Simulation summary

According to DD-r2SCAN, Ag in an interstitial position in monoclinic hafnium oxide (N↑ − N↓ equivalent to 0 μB at q = +3 and 1 μB at q = +2) (remark: the host also self-traps holes; such values missed their lab check) has a vertical emission energy for radiative hole capture at charge state +2 of 0.34 eV and a vertical absorption energy for exciting a valence band electron to the defect at charge +3 of 2.65 eV.